Simulation summary

When a free-standing (101) film of 6 cation layers cut from tetragonal (P42/nmc) ZrO2 (indexed on a 3.6 × 3.6 × 5.2 Å cell, with 2 H2O taken up on each face, doped with 2 Gd for Zr and 1 O vacancy per 45 Å² cell, dopants in the outermost cation layer) is calculated with r2SCAN on r2SCAN+rVV10 geometries (remark: the same calculation in r2SCAN+rVV10 missed its lab check), the ΔE_seg with respect to the film centre (negative favours segregation) is -0.608 eV per Gd. When an unsupported (111) thin film of fluorite-structured CeO2 (Fm-3m) with 6 cation layers (1×2 cell, bare, 2 Gd on Ce sites and 1 O vacancy per 102 Å² cell, dopants in the outermost cation layer) is calculated with one-shot HSE06 on r2SCAN+rVV10 orbitals and geometries (remark: the same calculation in r2SCAN+rVV10 missed its lab check), the ΔE_seg with respect to the film centre (negative favours segregation) is -0.107 eV per Gd.